First-principles data

According to LAK on r2SCAN geometries, a Zn atom (bonded to 3 O at 1.87 to 1.89 Å) in low-density amorphous structure of InGaZnO4 at 4.75 grams per cubic centimetre (quenched sample no. 8, free of defects) (remark: such values missed their lab check; a learned potential made the glass) has a zinc-67 quadrupolar coupling C_Q of 55.0 MHz.